trirutile-type magnesium bismuthate by r2SCAN => thermal expansion coefficient along the a axis at room temperature 5.4 10⁻⁶/K, linear thermal expansion coefficient α_b at room temperature 5.4 10⁻⁶/K, α_c(300 K) 6.6 10⁻⁶/K
monoclinic GaAlO₃ (space group #12) by r2SCAN => thermal expansion coefficient along the a axis at room temperature 2.6 10⁻⁶/K, linear thermal expansion coefficient α_b at room temperature 5.8 10⁻⁶/K, α_c(300 K) 5.9 10⁻⁶/K
Fe₃Co₄Al (space group #123) by r2SCAN => thermal expansion coefficient along the a axis at room temperature 8.4 10⁻⁶/K, linear thermal expansion coefficient α_b at room temperature 8.4 10⁻⁶/K, α_c(300 K) 8.7 10⁻⁶/K
Cu₂CdGeTe₄ (space group #121) by r2SCAN+rVV10 => thermal expansion coefficient along the a axis at room temperature 9.9 10⁻⁶/K, linear thermal expansion coefficient α_b at room temperature 9.9 10⁻⁶/K, α_c(300 K) 7.9 10⁻⁶/K